trigonal AgPt$_{8}$ [P$\bar{3}$1m, trigonal] by DFT-PBEsol → second-order elastic constant C$_{33}$ 398.6 GPa, second-order elastic constant C$_{44}$ 64.69 GPa, Hill-averaged Poisson ratio 0.372, aggregate compressional wave velocity V$_{P}$ 4.250 km s⁻¹, S-wave velocity of the polycrystalline material 1.921 km s⁻¹, Θ$_{D}$ (elastic) 260.6 K
Ti2V2W3 [R-3m] by DFT-PBEsol → second-order elastic constant C$_{33}$ 301.9 GPa, second-order elastic constant C$_{44}$ 72.41 GPa, Hill-averaged Poisson ratio 0.360, aggregate compressional wave velocity V$_{P}$ 5.104 km s⁻¹, S-wave velocity of the polycrystalline material 2.386 km s⁻¹, Θ$_{D}$ (elastic) 325.0 K
Sc2N [R-3m] by DFT-PBEsol → second-order elastic constant C$_{33}$ 195.0 GPa, second-order elastic constant C$_{44}$ 20.46 GPa, Hill-averaged Poisson ratio 0.296, aggregate compressional wave velocity V$_{P}$ 6.770 km s⁻¹, S-wave velocity of the polycrystalline material 3.645 km s⁻¹, Θ$_{D}$ (elastic) 484.1 K
hexagonal Sc$_{6}$Sb$_{2}$P [P$\bar{6}$2m, hexagonal] by vdW-DF-cx → second-order elastic constant C$_{33}$ 143.2 GPa, second-order elastic constant C$_{44}$ 64.61 GPa, Hill-averaged Poisson ratio 0.236
δ-WN [P$\bar{6}$m2, hexagonal] by DFT-PBEsol → second-order elastic constant C$_{33}$ 743.2 GPa, second-order elastic constant C$_{44}$ 119.0 GPa, Hill-averaged Poisson ratio 0.313, aggregate compressional wave velocity V$_{P}$ 6.267 km s⁻¹, S-wave velocity of the polycrystalline material 3.272 km s⁻¹, Θ$_{D}$ (elastic) 504.2 K
hexagonal MnSc$_{6}$As$_{2}$ [P$\bar{6}$2m, hexagonal] by DFT-PBEsol → second-order elastic constant C$_{33}$ 134.3 GPa, second-order elastic constant C$_{44}$ 69.21 GPa, Hill-averaged Poisson ratio 0.251, aggregate compressional wave velocity V$_{P}$ 5.920 km s⁻¹, S-wave velocity of the polycrystalline material 3.415 km s⁻¹, Θ$_{D}$ (elastic) 422.0 K
tetragonal SnAg$_{4}$ [I4/m, tetragonal] by DFT-r2SCAN → second-order elastic constant C$_{33}$ 109.6 GPa, second-order elastic constant C$_{44}$ 36.41 GPa, Hill-averaged Poisson ratio 0.390, aggregate compressional wave velocity V$_{P}$ 3.500 km s⁻¹, S-wave velocity of the polycrystalline material 1.486 km s⁻¹, Θ$_{D}$ (elastic) 189.2 K
tetragonal Ru$_{4}$Nb$_{3}$Ta [P4/mmm, tetragonal] by DFT-PBEsol → second-order elastic constant C$_{33}$ 344.2 GPa, second-order elastic constant C$_{44}$ 69.75 GPa, Hill-averaged Poisson ratio 0.356, aggregate compressional wave velocity V$_{P}$ 5.556 km s⁻¹, S-wave velocity of the polycrystalline material 2.624 km s⁻¹, Θ$_{D}$ (elastic) 352.2 K
tetragonal ZnLiKTe$_{2}$ [I$\bar{4}$m2, tetragonal] by DFT-PBEsol → second-order elastic constant C$_{33}$ 39.53 GPa, second-order elastic constant C$_{44}$ 6.61 GPa, Hill-averaged Poisson ratio 0.295, aggregate compressional wave velocity V$_{P}$ 2.949 km s⁻¹, S-wave velocity of the polycrystalline material 1.590 km s⁻¹, Θ$_{D}$ (elastic) 174.9 K
tetragonal AgBGeO$_{4}$ [I$\bar{4}$, tetragonal] by DFT-PBEsol → second-order elastic constant C$_{33}$ 152.5 GPa, second-order elastic constant C$_{44}$ 35.87 GPa, Hill-averaged Poisson ratio 0.359, aggregate compressional wave velocity V$_{P}$ 5.856 km s⁻¹, S-wave velocity of the polycrystalline material 2.749 km s⁻¹, Θ$_{D}$ (elastic) 404.1 K
rhombohedral MnPbLi$_{2}$Cl$_{6}$ [R$\bar{3}$, rhombohedral] by DFT-r2SCAN → second-order elastic constant C$_{33}$ 50.46 GPa, second-order elastic constant C$_{44}$ 13.23 GPa, largest single-site spin moment (m$_{max}$) 4.559 Bohr magnetons, Hill-averaged Poisson ratio 0.309, aggregate compressional wave velocity V$_{P}$ 3.730 km s⁻¹, S-wave velocity of the polycrystalline material 1.963 km s⁻¹
tetragonal Ir$_{2}$Mg$_{2}$Si [P4/mbm, tetragonal] by DFT-PBEsol → second-order elastic constant C$_{33}$ 184.7 GPa, second-order elastic constant C$_{44}$ 45.80 GPa, Hill-averaged Poisson ratio 0.347
tetragonal InKCs$_{2}$Br$_{4}$ [I4/mmm, tetragonal] by DFT-PBEsol → second-order elastic constant C$_{33}$ 32.79 GPa, second-order elastic constant C$_{44}$ 3.10 GPa, frequency of the highest optical mode at Γ in the computed cell 104.9 cm^-1, Hill-averaged Poisson ratio 0.317, aggregate compressional wave velocity V$_{P}$ 2.474 km s⁻¹, S-wave velocity of the polycrystalline material 1.280 km s⁻¹
hexagonal NiZrSi [P6$_{3}$mc, hexagonal] by DFT-PBEsol → second-order elastic constant C$_{33}$ 237.6 GPa, second-order elastic constant C$_{44}$ 119.3 GPa, Hill-averaged Poisson ratio 0.256, aggregate compressional wave velocity V$_{P}$ 6.725 km s⁻¹, S-wave velocity of the polycrystalline material 3.849 km s⁻¹, Θ$_{D}$ (elastic) 517.2 K
tetragonal Ga$_{2}$ZnCuLa [I$\bar{4}$m2, tetragonal] by DFT-PBEsol → second-order elastic constant C$_{33}$ 131.6 GPa, second-order elastic constant C$_{44}$ 48.31 GPa, Hill-averaged Poisson ratio 0.280, aggregate compressional wave velocity V$_{P}$ 4.547 km s⁻¹, S-wave velocity of the polycrystalline material 2.514 km s⁻¹, Θ$_{D}$ (elastic) 315.9 K
rhombohedral Ga$_{3}$Zn$_{3}$Hf [R$\bar{3}$m, rhombohedral] by HSEsol → second-order elastic constant C$_{33}$ 161.8 GPa, second-order elastic constant C$_{44}$ 37.87 GPa, Hill-averaged Poisson ratio 0.248
trigonal Pt$_{3}$SeTe$_{5}$ [P31m, trigonal] by DFT-PBEsol → second-order elastic constant C$_{33}$ 60.14 GPa, second-order elastic constant C$_{44}$ 36.12 GPa, Hill-averaged Poisson ratio 0.256, aggregate compressional wave velocity V$_{P}$ 3.337 km s⁻¹, S-wave velocity of the polycrystalline material 1.911 km s⁻¹, Θ$_{D}$ (elastic) 220.2 K
MgAl2SnAs4 [I-42m] by DFT-r2SCAN → second-order elastic constant C$_{33}$ 94.94 GPa, second-order elastic constant C$_{44}$ 43.80 GPa, Hill-averaged Poisson ratio 0.279, aggregate compressional wave velocity V$_{P}$ 5.150 km s⁻¹, S-wave velocity of the polycrystalline material 2.851 km s⁻¹, Θ$_{D}$ (elastic) 323.1 K
rhombohedral Ag$_{3}$Cs$_{3}$As$_{2}$ [R$\bar{3}$m, rhombohedral] by DFT-PBEsol → second-order elastic constant C$_{33}$ 41.17 GPa, second-order elastic constant C$_{44}$ 9.06 GPa, frequency of the highest optical mode at Γ in the computed cell 233.2 cm^-1, Hill-averaged Poisson ratio 0.335, aggregate compressional wave velocity V$_{P}$ 2.396 km s⁻¹, S-wave velocity of the polycrystalline material 1.194 km s⁻¹
rhombohedral Al$_{2}$Pt$_{4}$YMg [R$\bar{3}$m, rhombohedral] by DFT-PBEsol → second-order elastic constant C$_{33}$ 148.6 GPa, second-order elastic constant C$_{44}$ 53.13 GPa, Hill-averaged Poisson ratio 0.340, aggregate compressional wave velocity V$_{P}$ 4.166 km s⁻¹, S-wave velocity of the polycrystalline material 2.053 km s⁻¹, Θ$_{D}$ (elastic) 268.6 K
rhombohedral indium gallium aluminum oxide (In2GaAlO6) [R-3, no. 148] by DFT-PBEsol → second-order elastic constant C$_{33}$ 211.2 GPa, second-order elastic constant C$_{44}$ 73.16 GPa, Hill-averaged Poisson ratio 0.268, aggregate compressional wave velocity V$_{P}$ 6.414 km s⁻¹, S-wave velocity of the polycrystalline material 3.610 km s⁻¹, Θ$_{D}$ (elastic) 545.5 K
tetragonal AuLa$_{5}$ [P4/mmm, tetragonal] by DFT-PBEsol → second-order elastic constant C$_{33}$ 42.89 GPa, second-order elastic constant C$_{44}$ 25.87 GPa, Hill-averaged Poisson ratio 0.264, aggregate compressional wave velocity V$_{P}$ 2.732 km s⁻¹, S-wave velocity of the polycrystalline material 1.547 km s⁻¹, Θ$_{D}$ (elastic) 163.0 K
Cs3K2AgSb2 [R-3m] by DFT-PBEsol → second-order elastic constant C$_{33}$ 38.49 GPa, second-order elastic constant C$_{44}$ 5.12 GPa, Hill-averaged Poisson ratio 0.274, aggregate compressional wave velocity V$_{P}$ 2.477 km s⁻¹, S-wave velocity of the polycrystalline material 1.381 km s⁻¹, Θ$_{D}$ (elastic) 133.8 K
trigonal TaZrHfS$_{6}$ [P312, trigonal] by rVV10 → second-order elastic constant C$_{33}$ 48.70 GPa, second-order elastic constant C$_{44}$ 11.90 GPa, Hill-averaged Poisson ratio 0.235